ZrSnS3Se [Cm], free-standing 2D crystal, 2 monolayers by rVV10 (remark: doubtful: the smearing may have much effect on the result) => VBM depth below vacuum 6.4 eV